Computed values

compound & space group & system & method & remark & result \\
\hline
amorphous In-Ga-Zn-O (In:Ga:Zn = 2:1:2) & - & O atom (neighbours Ga at 1.91 Å (which has 5 O), In at 2.13 Å (5 O), Zn at 2.17 Å (4 O), In at 2.30 Å (6 O)), defect-free, quenched sample 7, 1 eV broadening, energy scale calibrated to ZnO's measured peak & LAK with a full core hole on r2SCAN geometries & not checked against measurements; a learned potential made the glass & peak cross-section of the O K-edge absorption (1st of 2 peaks) 1.35 Mb; peak cross-section of the O K-edge absorption (2nd of 2 peaks) 0.68 Mb \\
monoclinic HfO$_2$ & - & As interstitial (As$_{\mathrm{i}}$), charge +3, no free-carrier scattering, averaged over directions & PBEsol (partly with r2SCAN force constants) + T-matrix and Boltzmann transport & the same calculation in r2SCAN missed its lab check on dopants that give free carriers; the defect's scattering is probably a little low; the host's anharmonic force constants fit less well than usual & threshold defect concentration (lowering the lattice thermal conductivity at 300 K by 10%) 2.4e+19 cm⁻³; threshold defect concentration (lowering the lattice thermal conductivity at 300 K by 50%) 3.8e+20 cm⁻³ \\
cubic CaF$_2$ & #225 & Ni$_{\mathrm{i}}$ diffusion, path: the lowest for long-range travel, charge +2 & DFT-r2SCAN & a rival form or path lies close; the supercell may bias an open shell's anisotropy; not checked against measurements & slope of the migration barrier with tensile biaxial strain in the (001) plane (minimum over orientations) -125 meV/%; slope of the migration barrier with tensile biaxial strain in the (001) plane (maximum over orientations) -54 meV/%; slope of the migration barrier with tensile strain under uniaxial stress along [110] (minimum over orientations) -118 meV/%; slope of the migration barrier with tensile strain under uniaxial stress along [110] (maximum over orientations) 51 meV/% \\
the gas-phase dissociative ionization e⁻ + HfCl(NMe2)3 → HfCl(NMe2)2 + NMe2⁺ (rearranged) + 2 e⁻ & - & - & PBE0-D3(BJ)//ωB97X-D3(BJ) & not checked against measurements & thermochemical threshold energy at 0 K 9.93 eV \\
the reaction Ir(cyclo[C(CHCH3)CHCHCHCH])(cod)* → Ir(cod)* + cyclo[C(CHCH3)CHCHCHCH]* on Ir(211) & - & cod: 1,5-cyclooctadiene & rev-vdW-DF2 & this method puts whole depositions too far uphill; an adsorbate's ring lies on the surface, and has nearly left its metal & reaction energy (each species adsorbed separately) -1.09 eV \\
Cu substituting for Ni at the Σ3 (111)[1$\bar{1}$0] symmetric tilt boundary in fluorite NiSi$_2$ & - & one solute atom per 0.88 nm² & DFT-PBEsol & not checked against measurements & segregation energy from a substitutional site in bulk NiSi2 (negative if bound) (most stable site) -0.68 eV \\
Cl at the Σ3 (111)[1$\bar{1}$0] symmetric tilt grain boundary in bcc W & - & interstitial, 5.75 solute atoms per nm² & PBEsol + Landauer transport & the same calculation in r2SCAN missed its lab check on pure metals' clean boundaries; the functionals differ widely on the added resistance; may not be converged & specific resistance added to the clean boundary's 0.16 fΩ m²; specific resistance 1.57 fΩ m²; mean electron reflection probability 59.3 %; Landauer conductance per area 0.3783 ×10¹⁵ S/m² \\
gas-phase reaction ZrCpBr3 → ZrCpBr2 + Br & - & - & PBE0-D3(BJ) & not checked against measurements & reaction entropy at 298 K and 1 bar 137 J/(mol K) \\